Relaxed structures from a DFT study of Ni on Zn's site in Zn4SeS3 (P-43m)

They can include metastable forms and reference structures, such as a clean host or a free molecule. Learned potentials proposed many of the starting structures, and made any amorphous part.

A periodic cell (NiS18Se6Zn23, atomic moments summing to 1.8 μB), relaxed in r2SCAN with forces of up to 0.14 eV/Å left:
48
Lattice="-5.4591 -5.4591 5.4591 -5.4591 5.4591 5.4591 -5.4591 0 -10.9182" pbc="T T T"
Zn -6.841 -1.369 -9.517
Zn -9.522 -1.431 -6.849
Zn -6.903 1.379 -6.828
S -8.152 -2.78 -5.484
Se -10.917 -0.022 -5.453
Se -5.459 -0.002 -5.456
Se -10.859 -5.405 -5.403
S -8.195 2.739 -5.447
Zn -6.845 -1.422 -4.071
Zn -9.509 1.388 -4.063
Ni -9.513 -3.917 -4.04
S -10.954 -2.767 -2.691
S -8.183 -0.024 -2.74
S -2.713 0 -2.715
S -10.898 2.736 -2.747
S -5.476 2.73 -2.737
Zn -6.868 -4.071 -1.421
Zn -14.978 -1.373 -1.381
Zn -9.515 -1.421 -1.402
Zn -4.057 -1.402 -1.399
Zn -12.285 1.385 -1.446
Zn -6.864 1.391 -1.399
Zn -9.511 4.09 -1.421
S -8.183 -2.746 -0.001
Se -10.908 -0.005 -0.015
Se -5.455 0.001 0.004
S -8.189 2.739 -0.012
Zn -9.516 -4.061 1.408
Zn -12.332 -1.365 1.401
Zn -6.859 -1.405 1.394
Zn -9.509 1.393 1.393
Zn -4.067 1.407 1.415
Zn -6.853 4.06 1.395
S -5.461 -2.738 2.721
S -8.18 -0.006 2.732
S -2.75 -0.017 2.739
S -13.7 0.06 2.669
S -10.905 2.717 2.729
S -5.461 2.744 2.747
Zn -6.838 -4.063 4.08
Zn -9.526 -1.407 4.053
Zn -6.855 1.397 4.067
Se -10.917 0.003 5.449
S -8.2 -2.739 5.454
S -8.173 2.743 5.464
Zn -6.866 -1.425 6.859
Zn -9.511 1.401 6.853
S -8.184 -0.013 8.174

A periodic cell (NiS18Se6Zn23, charge +2), relaxed in r2SCAN:
48
Lattice="-5.4591 -5.4591 5.4591 -5.4591 5.4591 5.4591 -5.4591 0 -10.9182" pbc="T T T"
Zn -6.857 -1.37 -9.459
S -8.224 -0.036 -8.138
Zn -6.955 1.367 -6.779
S -8.186 -2.909 -5.436
Se -10.923 -0.056 -5.433
Se -5.495 -0.033 -5.444
S -8.231 2.738 -5.421
Se -10.809 -5.312 -5.314
Ni -9.51 -3.887 -4.007
Zn -6.868 -1.46 -4.016
Zn -9.526 1.366 -4.047
Zn -4.084 1.379 -4.023
S -10.955 -2.889 -2.722
S -8.203 -0.052 -2.733
S -2.711 -0.01 -2.693
S -10.899 2.732 -2.743
S -5.503 2.735 -2.741
Zn -12.268 1.36 -1.462
Zn -6.859 -4.027 -1.413
Zn -9.494 -1.473 -1.416
Zn -14.961 -1.354 -1.36
Zn -4.057 -1.407 -1.376
Zn -6.872 1.387 -1.4
Zn -9.542 4.099 -1.424
S -8.209 -2.774 0.011
Se -10.908 -0.041 -0.038
Se -5.476 -0.007 0.012
S -8.199 2.759 -0.038
Zn -12.333 -1.376 1.382
Zn -6.876 -1.415 1.405
Zn -9.493 1.383 1.368
Zn -6.868 4.049 1.404
Zn -4.105 1.386 1.451
S -13.748 0.122 2.609
S -5.464 -2.768 2.726
S -8.19 -0.01 2.736
S -10.889 2.708 2.725
S -5.467 2.769 2.789
Zn -9.539 -1.41 4.045
Zn -6.893 -4.017 4.067
Zn -4.108 -1.464 4.077
Zn -6.867 1.388 4.073
Se -10.943 -0.002 5.438
S -8.237 -2.759 5.478
S -8.145 2.758 5.484
Zn -6.9 -1.445 6.834
Zn -9.506 1.396 6.837
S -8.186 -0.023 8.177

A periodic cell (NiS18Se6Zn23, charge +2, atomic moments summing to 1.8 μB), relaxed in r2SCAN:
48
Lattice="-5.4591 -5.4591 5.4591 -5.4591 5.4591 5.4591 -5.4591 0 -10.9182" pbc="T T T"
Zn -6.863 -1.398 -9.473
S -8.196 -0.011 -8.175
Zn -6.867 1.374 -6.856
Se -5.464 -0.011 -5.457
S -8.178 2.726 -5.472
Se -10.859 -5.402 -5.405
S -8.234 -2.784 -5.409
Ni -9.498 -4.05 -4.052
Zn -9.51 1.406 -4.058
Zn -6.853 -1.404 -4.035
S -10.856 -2.793 -2.784
S -8.189 -0.01 -2.737
S -2.711 0.004 -2.705
S -10.925 2.721 -2.722
Zn -6.85 -4.026 -1.397
Zn -14.932 -1.394 -1.408
Zn -9.49 -1.401 -1.396
Zn -4.06 -1.399 -1.396
Zn -12.319 1.367 -1.415
Zn -6.851 1.409 -1.392
Zn -9.541 4.046 -1.387
S -8.201 -2.744 -0.001
Se -10.917 -0.014 -0.014
Se -5.463 -0.003 0.007
S -8.185 2.743 -0.008
Zn -9.53 -4.063 1.418
Zn -12.305 -1.412 1.379
Zn -6.864 -1.41 1.399
Zn -9.506 1.391 1.384
Zn -4.075 1.409 1.421
Zn -6.857 4.07 1.401
S -10.93 -2.721 2.728
S -5.448 -2.738 2.725
S -13.709 0.041 2.667
S -8.176 0.001 2.73
S -10.908 2.721 2.719
S -5.456 2.764 2.754
Zn -6.879 -4.007 4.048
Zn -9.516 -1.395 4.048
Zn -4.089 -1.402 4.056
Zn -6.866 1.418 4.051
Se -10.926 0.002 5.438
S -8.199 -2.731 5.469
Se -5.458 0.002 5.459
S -8.16 2.759 5.465
Zn -6.854 -1.408 6.832
Zn -9.511 1.411 6.833
S -8.179 -0.01 8.165

A periodic cell (NiS18Se6Zn23, charge +4), relaxed in r2SCAN:
48
Lattice="-5.4591 -5.4591 5.4591 -5.4591 5.4591 5.4591 -5.4591 0 -10.9182" pbc="T T T"
Zn -6.872 -1.406 -9.459
Zn -6.896 1.346 -6.827
Se -5.457 -0.013 -5.456
S -8.184 2.735 -5.465
S -8.253 -2.835 -5.382
Se -10.904 -0.015 -5.449
Se -10.804 -5.314 -5.328
Zn -9.509 1.393 -4.053
Ni -9.469 -4.018 -4.016
Zn -6.858 -1.423 -4.004
S -10.84 -2.829 -2.824
S -8.173 -0.006 -2.73
S -2.696 0.008 -2.698
S -10.909 2.74 -2.723
Zn -6.824 -3.998 -1.402
Zn -14.918 -1.4 -1.417
Zn -9.441 -1.429 -1.412
Zn -4.041 -1.381 -1.39
Zn -12.286 1.348 -1.439
Zn -6.839 1.419 -1.382
Zn -9.526 4.042 -1.387
S -8.195 -2.756 0.006
Se -10.897 -0.023 -0.025
Se -5.459 -0.002 0.008
S -8.171 2.759 -0.014
Zn -9.516 -4.062 1.439
Zn -12.287 -1.431 1.368
Zn -6.857 -1.399 1.405
Zn -9.469 1.399 1.384
Zn -4.088 1.417 1.431
Zn -6.855 4.082 1.403
S -13.709 0.087 2.634
S -5.445 -2.753 2.722
S -10.929 -2.719 2.73
S -8.175 -0.007 2.732
S -2.744 -0.011 2.74
S -10.878 2.725 2.712
S -5.459 2.775 2.768
Zn -6.893 -3.989 4.039
Zn -9.518 -1.387 4.043
Zn -4.107 -1.418 4.044
Zn -6.872 1.41 4.038
Se -10.922 0.013 5.441
S -8.214 -2.739 5.474
S -8.136 2.762 5.461
Zn -6.886 -1.403 6.808
Zn -9.498 1.425 6.825
S -8.184 -0.002 8.162

A periodic cell (NiS18Se6Zn23, charge +4, atomic moments summing to 3.2 μB), relaxed in r2SCAN:
48
Lattice="-5.4591 -5.4591 5.4591 -5.4591 5.4591 5.4591 -5.4591 0 -10.9182" pbc="T T T"
Zn -6.851 -1.39 -9.463
S -8.2 -0.018 -8.173
Zn -6.885 1.382 -6.85
Se -5.468 -0.014 -5.451
S -8.181 2.721 -5.466
Se -10.849 -5.359 -5.396
S -8.236 -2.805 -5.419
Zn -9.513 1.391 -4.064
Ni -9.487 -4.032 -4.039
Zn -6.862 -1.416 -4.03
S -10.871 -2.815 -2.788
S -8.196 -0.029 -2.739
S -2.704 0.023 -2.706
S -10.91 2.723 -2.729
S -5.485 2.735 -2.718
Zn -6.861 -4.037 -1.413
Zn -14.929 -1.385 -1.385
Zn -9.496 -1.416 -1.407
Zn -4.044 -1.4 -1.407
Zn -12.31 1.391 -1.437
Zn -6.881 1.382 -1.405
Zn -9.539 4.053 -1.393
S -8.197 -2.754 0.002
Se -10.917 -0.02 -0.018
Se -5.449 -0.01 0.007
S -8.175 2.743 -0.01
Zn -9.537 -4.055 1.437
Zn -12.322 -1.412 1.381
Zn -6.88 -1.415 1.406
Zn -9.496 1.399 1.381
Zn -4.081 1.419 1.437
Zn -6.871 4.072 1.408
S -5.441 -2.735 2.7
S -13.708 0.043 2.669
S -8.181 0.006 2.722
S -10.898 2.717 2.721
S -5.457 2.781 2.754
Zn -9.517 -1.397 4.038
Zn -6.866 -3.987 4.057
Zn -4.089 -1.408 4.06
Zn -6.851 1.412 4.058
Se -10.918 0.006 5.446
Se -5.47 -0.011 5.448
S -8.219 -2.729 5.463
S -8.146 2.773 5.453
Zn -6.858 -1.416 6.837
Zn -9.478 1.42 6.829
S -8.173 -0.021 8.172

A periodic cell (NiS18Se6Zn23, charge -2), relaxed in r2SCAN:
48
Lattice="-5.4591 -5.4591 5.4591 -5.4591 5.4591 5.4591 -5.4591 0 -10.9182" pbc="T T T"
Zn -6.824 1.452 -6.914
Zn -9.459 -1.447 -6.827
Se -5.478 -0.017 -5.479
S -8.198 2.723 -5.466
Se -10.824 -5.366 -5.375
S -8.263 -2.806 -5.412
Zn -6.932 -1.454 -4.134
Zn -9.532 1.402 -4.073
Zn -12.255 4.115 -4.12
Ni -9.429 -3.969 -3.963
Zn -12.288 -1.435 -3.987
S -10.869 -2.801 -2.803
S -5.48 -2.736 -2.749
S -8.197 -0.013 -2.742
S -2.73 -0.021 -2.747
S -10.925 2.725 -2.745
S -5.455 2.704 -2.744
Zn -6.939 -4.096 -1.479
Zn -9.583 -1.457 -1.471
Zn -9.491 4.1 -1.466
Zn -4.064 -1.429 -1.427
Zn -6.875 1.383 -1.417
Zn -12.367 1.453 -1.368
S -8.197 -2.731 -0.017
Se -10.937 -0.021 -0.018
Se -5.457 -0.017 -0.013
S -8.203 2.71 -0.008
Zn -9.525 -4.087 1.361
Zn -12.38 -1.365 1.439
Zn -6.862 -1.426 1.39
Zn -9.558 1.38 1.377
Zn -4.043 1.39 1.397
Zn -6.858 4.036 1.381
S -5.47 -2.741 2.728
S -13.719 0.047 2.66
S -8.205 -0.02 2.716
S -2.728 -0.009 2.713
S -5.465 2.713 2.722
Zn -6.811 -4.13 4.109
Zn -9.532 -1.425 4.068
Zn -6.866 1.382 4.056
Zn -4.118 4.103 4.117
Se -10.935 0.005 5.442
Se -5.472 -0.022 5.446
S -8.19 2.725 5.449
S -8.184 -2.736 5.453
Zn -9.518 1.391 6.863
S -8.208 -0.002 8.194

A periodic cell (NiS18Se6Zn23, charge -1, atomic moments summing to 1 μB), relaxed in r2SCAN with forces of up to 0.11 eV/Å left:
48
Lattice="-5.4591 -5.4591 5.4591 -5.4591 5.4591 5.4591 -5.4591 0 -10.9182" pbc="T T T"
Zn -6.8 -1.349 -9.531
Zn -6.837 1.417 -6.874
Zn -9.486 -1.42 -6.836
S -8.214 -2.767 -5.456
Se -10.918 -0.009 -5.458
Se -5.452 -0.011 -5.454
S -8.179 2.725 -5.454
Se -10.841 -5.386 -5.393
Zn -6.888 -1.431 -4.1
Zn -9.509 1.395 -4.061
Ni -9.441 -3.997 -3.984
Zn -12.293 -1.423 -4.022
S -10.913 -2.777 -2.761
S -8.191 -0.022 -2.726
S -2.711 -0.015 -2.72
S -10.906 2.724 -2.736
S -5.452 2.708 -2.731
Zn -6.88 -4.103 -1.43
Zn -9.566 -1.44 -1.429
Zn -4.054 -1.416 -1.401
Zn -12.328 1.431 -1.384
Zn -6.868 1.385 -1.402
Zn -9.497 4.078 -1.423
Zn -14.978 -1.35 -1.349
S -8.185 -2.738 -0.013
Se -10.914 -0.006 -0.002
Se -5.457 -0.008 -0.001
S -8.183 2.721 0.007
Zn -9.502 -4.074 1.397
Zn -12.333 -1.381 1.424
Zn -6.859 -1.417 1.396
Zn -9.518 1.39 1.399
Zn -4.052 1.405 1.404
Zn -6.843 4.046 1.398
S -5.459 -2.73 2.732
S -13.668 -0.003 2.707
S -8.181 -0.01 2.735
S -2.732 0.001 2.726
S -10.921 2.722 2.727
S -5.44 2.743 2.749
Zn -6.816 -4.092 4.096
Zn -9.519 -1.419 4.062
Zn -6.845 1.401 4.066
S -8.181 -2.733 5.458
Se -10.907 -0.003 5.457
S -8.164 2.741 5.468
Zn -9.51 1.407 6.864
S -8.182 0.006 8.184

A periodic cell (NiS18Se6Zn23, charge +3, atomic moments summing to 1 μB), relaxed in r2SCAN:
48
Lattice="-5.4591 -5.4591 5.4591 -5.4591 5.4591 5.4591 -5.4591 0 -10.9182" pbc="T T T"
Zn -6.865 -1.406 -9.467
S -8.195 -0.027 -8.158
Zn -6.886 1.375 -6.833
S -8.185 2.729 -5.455
Se -10.846 -5.415 -5.382
S -8.237 -2.795 -5.41
Se -10.923 -0.011 -5.442
Se -5.479 -0.029 -5.446
Zn -9.516 1.406 -4.054
Ni -9.494 -4.055 -4.037
Zn -6.861 -1.424 -4.01
S -10.868 -2.8 -2.775
S -13.636 -0.031 -2.73
S -8.199 -0.02 -2.73
S -2.721 -0.01 -2.693
S -10.92 2.723 -2.712
S -5.48 2.726 -2.724
Zn -6.849 -4.048 -1.369
Zn -14.952 -1.401 -1.397
Zn -9.491 -1.423 -1.385
Zn -4.068 -1.418 -1.384
Zn -12.314 1.362 -1.416
Zn -6.868 1.398 -1.388
Zn -9.534 4.047 -1.382
S -8.205 -2.758 0.013
Se -10.912 -0.027 -0.011
Se -5.474 -0.013 0.016
S -8.197 2.727 -0.002
Zn -9.535 -4.078 1.437
Zn -12.307 -1.414 1.394
Zn -6.873 -1.427 1.419
Zn -9.508 1.384 1.409
Zn -4.076 1.391 1.437
Zn -6.876 4.045 1.415
S -5.454 -2.755 2.741
S -13.704 0.034 2.68
S -8.183 -0.014 2.749
S -10.917 2.707 2.738
S -5.459 2.743 2.762
Zn -6.872 -4.04 4.064
Zn -9.527 -1.42 4.069
Zn -4.108 -1.408 4.063
Zn -6.873 1.408 4.062
S -8.201 -2.755 5.475
Se -10.925 -0.012 5.466
S -8.165 2.745 5.482
Zn -6.88 -1.425 6.834
Zn -9.505 1.393 6.863

A periodic cell (NiS18Se6Zn23, charge +3, atomic moments summing to 4 μB), relaxed in r2SCAN:
48
Lattice="-5.4591 -5.4591 5.4591 -5.4591 5.4591 5.4591 -5.4591 0 -10.9182" pbc="T T T"
Zn -6.883 -1.411 -9.487
S -8.202 -0.023 -8.167
Zn -6.875 1.385 -6.849
S -8.194 2.716 -5.465
Se -10.886 -5.411 -5.404
S -8.236 -2.787 -5.399
Se -5.471 -0.021 -5.44
Ni -9.518 -4.055 -4.046
Zn -6.873 -1.413 -4.027
Zn -9.527 1.394 -4.048
S -10.874 -2.799 -2.765
S -13.642 -0.03 -2.726
S -8.196 -0.015 -2.723
S -2.736 -0.002 -2.708
S -10.945 2.716 -2.722
S -5.484 2.733 -2.712
Zn -6.881 -4.062 -1.409
Zn -14.967 -1.4 -1.386
Zn -9.506 -1.416 -1.4
Zn -4.068 -1.41 -1.386
Zn -12.328 1.384 -1.396
Zn -6.884 1.387 -1.396
Zn -9.559 4.05 -1.402
S -8.195 -2.753 0.014
Se -10.919 -0.03 0.004
Se -5.467 -0.009 0.016
S -8.19 2.743 -0.009
Zn -9.541 -4.056 1.435
Zn -12.338 -1.417 1.394
Zn -6.879 -1.422 1.418
Zn -9.511 1.403 1.4
Zn -4.079 1.409 1.438
Zn -6.881 4.057 1.418
S -5.453 -2.751 2.726
S -13.709 0.036 2.689
S -8.197 -0.013 2.727
S -10.916 2.715 2.735
S -5.473 2.749 2.75
Zn -6.873 -4.043 4.062
Zn -9.526 -1.411 4.066
Zn -4.087 -1.412 4.072
Zn -6.865 1.394 4.069
S -8.21 -2.753 5.468
Se -10.93 -0.005 5.454
Se -5.471 -0.011 5.461
S -8.185 2.733 5.457
Zn -6.864 -1.415 6.847
Zn -9.507 1.392 6.859

A periodic cell (NiS36Se12Zn47, atomic moments summing to 1.8 μB), relaxed in r2SCAN:
96
Lattice="5.4591 10.9182 5.4591 5.4591 5.4591 -10.9182 -5.4591 10.9182 -5.4591" pbc="T T T"
Ni 1.406 17.91 -14.958
S 0.004 13.656 -13.646
Zn 1.402 15.013 -12.335
Se 0.001 10.923 -10.921
Se 5.463 10.902 -10.912
S 2.733 13.663 -10.942
Se -0.006 16.383 -10.907
S 2.721 19.108 -10.926
Zn 4.039 9.508 -9.523
Zn 1.414 12.326 -9.536
Zn -1.409 14.973 -9.526
Zn 4.06 14.978 -9.532
Zn 1.406 17.776 -9.512
Zn 4.056 20.437 -9.532
S 5.41 8.153 -8.177
S 2.723 10.921 -8.191
S 0.009 13.649 -8.205
S 5.461 13.647 -8.199
S 2.735 16.373 -8.188
S 5.455 19.107 -8.198
S 2.734 21.834 -8.189
Zn 1.392 9.513 -6.866
Zn 6.833 9.495 -6.871
Zn -1.37 12.297 -6.892
Zn 4.064 12.314 -6.866
Zn 1.396 14.981 -6.864
Zn 6.856 14.978 -6.862
Zn 4.061 17.776 -6.864
Zn 1.389 20.436 -6.87
Zn 6.849 20.436 -6.867
Zn 4.061 23.243 -6.865
Zn 4.021 6.843 -6.83
Se -0.001 5.461 -5.458
S -2.727 8.196 -5.455
Se 0.014 10.921 -5.46
Se 5.47 10.926 -5.457
S -2.716 13.596 -5.494
S 2.728 13.645 -5.469
S 8.213 13.67 -5.461
Se 5.458 16.38 -5.459
S 2.72 19.102 -5.471
S 8.181 19.102 -5.467
S 2.708 8.187 -5.446
Se -5.384 10.98 -5.389
Se 0 16.381 -5.449
Zn -1.412 9.549 -4.057
Zn 4.058 9.52 -4.069
Zn 1.411 12.317 -4.055
Zn 6.879 12.33 -4.059
Zn -1.406 14.948 -4.084
Zn 4.051 14.978 -4.069
Zn 9.544 15.012 -4.055
Zn 6.859 17.775 -4.055
Zn 4.054 20.43 -4.078
Zn 1.383 6.861 -4.041
Zn 1.402 17.788 -4.041
S -2.784 10.97 -2.793
S -2.728 5.454 -2.727
S 2.724 5.455 -2.728
S -0.021 8.2 -2.724
S 5.45 8.184 -2.736
S 2.735 10.913 -2.728
S 0.001 13.648 -2.736
S 5.448 13.642 -2.74
S -2.733 16.348 -2.735
S 2.733 16.377 -2.725
S 8.176 16.374 -2.721
S 0.002 19.131 -2.709
S 5.452 19.107 -2.738
S 2.739 21.833 -2.744
Zn 1.397 4.039 -1.4
Zn -1.398 6.85 -1.397
Zn 4.053 6.854 -1.399
Zn 1.39 9.521 -1.403
Zn -1.427 12.316 -1.431
Zn 4.057 12.316 -1.399
Zn 1.392 14.98 -1.402
Zn 6.84 14.969 -1.407
Zn -1.405 17.769 -1.41
Zn 4.056 17.785 -1.395
Zn 1.408 20.471 -1.376
S 2.721 8.187 -0.001
Se -0.009 10.932 -0.011
Se 5.462 10.921 0
S 2.724 13.647 -0.004
S 8.179 13.647 -0.007
Se 0.005 16.387 0.004
Zn 1.405 6.845 1.404
Zn 4.057 9.519 1.395
Zn 1.411 12.312 1.41
Zn 6.862 12.318 1.403
Zn 4.053 14.977 1.392
Zn 1.409 17.785 1.409
S 2.749 10.918 2.748
S 5.452 13.645 2.726
Zn 4.092 12.308 4.092

A periodic cell (NiS36Se12Zn47, charge -1, atomic moments summing to 1 μB), relaxed in r2SCAN:
96
Lattice="5.4591 10.9182 5.4591 5.4591 5.4591 -10.9182 -5.4591 10.9182 -5.4591" pbc="T T T"
Se 0.073 16.465 -16.302
Ni 1.463 17.842 -14.912
S 2.696 16.379 -13.679
S 2.722 21.818 -13.65
S 2.732 10.928 -13.644
S 0 13.658 -13.647
Zn 4.078 12.315 -12.297
Zn 1.427 15.008 -12.333
Zn 4.036 23.233 -12.336
S 2.733 8.204 -10.915
Se 0.002 10.931 -10.916
S 2.732 13.646 -10.914
Se -0.002 16.385 -10.923
Se 5.46 16.382 -10.912
S 2.722 19.102 -10.934
Se 5.452 21.846 -10.922
Zn 4.087 9.506 -9.48
Zn 1.412 12.327 -9.508
Zn 6.866 12.313 -9.509
Zn -1.394 14.994 -9.521
Zn 4.054 14.979 -9.524
Zn 1.397 17.777 -9.529
Zn 6.866 17.776 -9.508
Zn 4.042 20.431 -9.54
Zn 6.861 23.249 -9.514
S 2.731 5.469 -8.181
S 0 8.197 -8.191
S 5.456 8.153 -8.223
S -2.725 10.929 -8.181
S 2.726 10.931 -8.178
S 0.004 13.657 -8.197
S 5.465 13.663 -8.185
S 2.728 16.387 -8.184
S 8.202 16.393 -8.173
S 5.454 19.119 -8.193
S 2.731 21.843 -8.189
Zn 4.081 6.898 -6.872
Zn 1.395 9.534 -6.851
Zn 6.808 9.474 -6.898
Zn 4.062 12.326 -6.856
Zn 1.391 14.984 -6.862
Zn 6.87 14.992 -6.853
Zn 4.056 17.789 -6.857
Zn 1.394 20.443 -6.864
Zn 6.861 20.442 -6.855
Zn 4.064 23.254 -6.865
Zn -1.413 12.36 -6.833
Zn 9.566 17.761 -6.809
S 2.724 2.738 -5.457
Se 0 5.472 -5.455
S -2.729 8.2 -5.455
S 2.717 8.196 -5.454
Se -0.006 10.926 -5.459
Se 5.46 10.923 -5.458
S -2.763 13.614 -5.457
S 2.725 13.654 -5.455
S 8.203 13.666 -5.456
Se 0.002 16.385 -5.452
Se 5.457 16.388 -5.456
S 2.725 19.118 -5.454
Zn 4.051 9.521 -4.068
Zn 1.385 12.317 -4.057
Zn 6.869 12.329 -4.066
Zn -1.439 14.94 -4.104
Zn 4.052 14.986 -4.061
Zn 9.563 15.034 -4.086
Zn 6.875 17.787 -4.055
Zn 4.056 20.458 -4.051
Zn 1.409 6.867 -4.045
Zn -1.415 9.551 -4.028
Zn 1.391 17.792 -4.044
S 0.002 2.744 -2.723
S 2.739 5.473 -2.73
S 0.002 8.186 -2.724
S 5.456 8.193 -2.73
S 2.731 10.925 -2.729
S -0.019 13.646 -2.734
S 5.458 13.655 -2.732
S 2.726 16.385 -2.723
S -0.002 19.125 -2.711
Zn 1.439 4.046 -1.37
Zn 4.058 6.866 -1.391
Zn 1.391 9.52 -1.401
Zn -1.439 12.274 -1.437
Zn 4.056 12.327 -1.4
Zn 1.376 14.972 -1.413
Zn 6.862 14.995 -1.402
Zn 4.052 17.796 -1.391
Zn 1.371 20.491 -1.352
Se 0.011 5.456 0.012
S 2.73 8.205 0.01
Se 5.46 10.929 0.001
S 2.723 13.659 -0.001
Zn 4.063 9.534 1.413
Zn 6.862 12.327 1.418
Zn 4.062 14.982 1.404

A periodic cell (NiS36Se12Zn47, charge +1, atomic moments summing to 2.5 μB), relaxed in r2SCAN:
96
Lattice="5.4591 10.9182 5.4591 5.4591 5.4591 -10.9182 -5.4591 10.9182 -5.4591" pbc="T T T"
Se 0.068 16.443 -16.308
S 2.666 16.437 -13.707
S 2.735 21.839 -13.64
Zn 4.053 12.31 -12.322
Zn 1.38 14.973 -12.329
Se 5.468 10.916 -10.908
S 2.723 13.657 -10.935
Se 0.005 16.375 -10.914
Se 5.446 16.386 -10.929
S 2.727 19.102 -10.914
Zn 4.051 9.509 -9.537
Zn 1.402 12.313 -9.519
Zn -1.413 14.967 -9.524
Zn 4.053 14.981 -9.527
Zn 1.404 17.776 -9.502
Zn 4.066 20.44 -9.519
S 2.726 5.464 -8.191
S 5.492 8.144 -8.216
S 2.739 10.909 -8.19
S -0.015 13.64 -8.183
S 5.457 13.654 -8.193
S 2.723 16.368 -8.185
S 5.45 19.098 -8.188
S 2.731 21.829 -8.193
S 8.191 21.827 -8.184
S 5.457 24.564 -8.194
Zn 1.394 9.509 -6.871
Zn 6.88 9.514 -6.857
Zn -1.393 12.284 -6.864
Zn 4.067 12.319 -6.864
Zn 1.386 14.975 -6.858
Zn 6.854 14.983 -6.862
Zn 4.047 17.774 -6.859
Zn 1.383 20.435 -6.87
Zn 6.842 20.432 -6.869
Zn 4.05 23.226 -6.86
Zn 4.05 6.827 -6.848
Zn 9.526 17.793 -6.849
S 2.733 8.181 -5.47
Se 0.004 10.915 -5.453
Se 5.474 10.915 -5.472
S 2.723 13.642 -5.471
S 8.208 13.673 -5.456
Se 5.455 16.379 -5.462
S 2.71 19.107 -5.464
S 8.182 19.103 -5.459
Se 5.454 21.835 -5.457
S -2.759 13.605 -5.428
Se -0.013 16.372 -5.444
Zn 1.398 6.853 -4.053
Zn -1.414 9.516 -4.077
Zn 4.061 9.518 -4.072
Zn 1.415 12.317 -4.054
Zn 6.876 12.322 -4.056
Zn 4.047 14.976 -4.075
Zn 6.846 17.777 -4.057
Zn 4.048 20.425 -4.072
Ni -4.046 12.373 -4.046
Zn -1.4 14.974 -4.038
Zn 9.524 14.988 -4.039
Zn 1.402 17.781 -4.041
S 2.73 5.449 -2.719
S -0.019 8.199 -2.735
S 5.447 8.184 -2.734
S 2.732 10.909 -2.735
S 0.002 13.644 -2.731
S 5.452 13.648 -2.747
S 2.725 16.371 -2.727
S 0.003 19.132 -2.71
S 5.449 19.109 -2.729
S 2.725 21.841 -2.732
Zn 1.378 4.052 -1.409
Zn 4.054 6.86 -1.391
Zn 1.391 9.523 -1.405
Zn -1.408 12.336 -1.407
Zn 4.058 12.315 -1.411
Zn 1.398 14.981 -1.393
Zn 6.845 14.966 -1.41
Zn -1.385 17.785 -1.385
Zn 4.057 17.768 -1.406
Zn 1.419 20.447 -1.393
S 2.724 8.195 -0.001
Se 5.455 10.92 -0.003
S 2.729 13.64 -0.008
S 8.186 13.649 -0.009
Se 0.005 16.382 0.007
Se 5.46 16.376 -0.003
S 2.722 19.105 0
Zn 1.41 6.868 1.41
Zn 4.056 9.524 1.396
Zn 1.406 12.32 1.407
Zn 6.858 12.317 1.387
Zn 4.047 14.974 1.384
Zn 1.409 17.769 1.411
S 2.747 10.926 2.748
S 5.457 13.643 2.724

A periodic cell (NiS18Se6Zn23, charge +1, net moment 3 μB), relaxed in HSE06:
48
Lattice="-5.4591 -5.4591 5.4591 -5.4591 5.4591 5.4591 -5.4591 0 -10.9182" pbc="T T T"
Zn -6.872 -1.404 -9.48
S -8.196 -0.008 -8.169
Zn -6.856 1.37 -6.85
Se -10.91 0.008 -5.457
S -8.177 2.722 -5.47
Se -10.871 -5.415 -5.411
S -8.233 -2.785 -5.411
Se -5.467 -0.017 -5.447
Ni -9.51 -4.059 -4.06
Zn -9.516 1.399 -4.057
Zn -6.858 -1.406 -4.025
S -10.864 -2.787 -2.786
S -8.188 0.003 -2.73
S -2.711 0.009 -2.711
S -10.926 2.728 -2.72
Zn -6.853 -4.03 -1.399
Zn -14.939 -1.404 -1.41
Zn -9.482 -1.409 -1.401
Zn -4.06 -1.389 -1.395
Zn -12.311 1.369 -1.407
Zn -6.854 1.405 -1.396
Zn -9.541 4.058 -1.393
S -8.193 -2.742 0.012
Se -10.908 -0.018 -0.017
Se -5.46 0.003 0.002
S -8.186 2.751 -0.017
Zn -9.526 -4.062 1.419
Zn -12.307 -1.404 1.375
Zn -6.857 -1.394 1.4
Zn -9.503 1.4 1.383
Zn -4.08 1.401 1.415
Zn -6.859 4.072 1.398
S -10.93 -2.714 2.729
S -5.448 -2.745 2.717
S -8.188 0.005 2.725
S -13.697 0.053 2.673
S -10.903 2.723 2.723
S -5.459 2.757 2.751
Zn -6.87 -4.019 4.054
Zn -9.517 -1.391 4.055
Zn -4.094 -1.404 4.058
Zn -6.86 1.401 4.055
Se -10.931 0.003 5.442
S -8.202 -2.737 5.471
S -8.164 2.753 5.456
Zn -6.853 -1.402 6.825
Zn -9.509 1.4 6.829
S -8.178 -0.009 8.173

A periodic cell (NiS18Se6Zn23, net moment 2 μB), relaxed in HSE06:
48
Lattice="-5.4591 -5.4591 5.4591 -5.4591 5.4591 5.4591 -5.4591 0 -10.9182" pbc="T T T"
Zn -6.833 -1.367 -9.525
S -8.188 -0.002 -8.183
Zn -6.889 1.378 -6.815
S -8.153 -2.77 -5.502
Se -10.91 -0.023 -5.454
Se -10.86 -5.388 -5.399
Se -5.454 -0.015 -5.448
S -8.21 2.73 -5.45
Zn -6.852 -1.426 -4.069
Zn -9.516 1.384 -4.055
Ni -9.502 -3.935 -4.041
S -10.965 -2.763 -2.701
S -8.19 -0.032 -2.732
S -2.729 0 -2.728
S -10.907 2.733 -2.745
Zn -6.87 -4.066 -1.417
Zn -14.987 -1.365 -1.374
Zn -9.527 -1.426 -1.399
Zn -4.051 -1.4 -1.392
Zn -12.276 1.375 -1.434
Zn -6.864 1.396 -1.412
Zn -9.514 4.084 -1.425
S -8.184 -2.735 0.004
Se -10.899 -0.009 -0.001
Se -5.468 -0.001 -0.006
S -8.183 2.746 -0.02
Zn -9.524 -4.054 1.406
Zn -12.334 -1.378 1.391
Zn -6.852 -1.405 1.403
Zn -9.508 1.409 1.388
Zn -4.071 1.396 1.409
Zn -6.855 4.059 1.401
S -10.93 -2.713 2.723
S -5.458 -2.749 2.732
S -13.681 0.042 2.68
S -8.188 0 2.723
S -10.906 2.727 2.734
S -5.453 2.739 2.748
Zn -6.847 -4.078 4.077
Zn -9.516 -1.404 4.059
Zn -4.055 -1.418 4.054
Zn -6.851 1.388 4.065
Se -10.927 -0.004 5.444
S -8.192 -2.744 5.462
S -8.164 2.737 5.464
Zn -9.517 1.4 6.842
Zn -6.871 -1.41 6.861
S -8.194 0.001 8.181
